DFT results

[r2SCAN] cubic HfRhPdZn intermetallic (space group #216): states at the Fermi level per eV per atom of its element (Hf 5d) = 0.71, states at the Fermi level per eV per atom of its element (Rh 4d) = 0.50, states at the Fermi level per eV per atom of its element (Pd 4d) = 0.31, states at the Fermi level per eV per atom of its element (Zn 3d) = 0.009
[r2SCAN with spin–orbit coupling] trigonal sodium lithium cobalt hydride (NaLi2CoH6) (space group #164): valence spin splitting = 0.00 meV, valence spin splitting coefficient α = 0.00 eV Å, conduction spin splitting = 0.00 meV, conduction spin splitting coefficient α = 0.00 eV Å
[r2SCAN] cubic praseodymium iron antimonide (PrFe4Sb12) (space group #204) (remark: 4f levels left out): states at Fermi level with spin-orbit coupling = 0.22 per eV per atom
[r2SCAN+rVV10] monoclinic thallium strontium uranium telluride (Tl3Sr2UTe6) (space group #12): mean Bader charge (Tl) = 0.48 e, mean Bader charge (Sr) = 1.46 e, mean Bader charge (U) = 1.75 e, mean Bader charge (Te) = -1.02 e
[r2SCAN] tetragonal Sc5SbAs4 (space group #87): calculated band gap = 0.00 eV
[r2SCAN] cubic Sc2(CO3)3 (space group #199): electron density of states mass = 19 m_e, effective density of conduction states at 300 K = 2.2e+21 per cm³, distance to the next conduction band = 0.00 eV, hole mass = 23 m_e, hole density of states mass = 26 m_e, effective density of valence states at 300 K = 3.2e+21 per cm³
[r2SCAN] monoclinic magnesium copper phosphide (MgCu3P2) (space group #12): mean interband ε2 from 800 to 2500 nm = 13
[r2SCAN] orthorhombic Mg2NiIn3 intermetallic (space group #63): field gradient Vzz (Mg) = 1.98 ×10²¹ V/m², field gradient's asymmetry (Mg) = 0.11, quadrupole coupling size (Mg) = 9.52 MHz, highest NQR line (Mg) = 2.85 MHz, field gradient Vzz (Ni) = 1.24 ×10²¹ V/m², field gradient's asymmetry (Ni) = 0.58